Calculated properties

CoNi2Ga3 (P4/mmm) (at 6 GPa) was studied in GGA-PBEsol, where its density of states within about 0.2 eV of the Fermi energy equals 0.533 states/eV per atom.
Within rVV10, wurtzite BeS is found to have an average volume per atom of 15 Å^3/atom.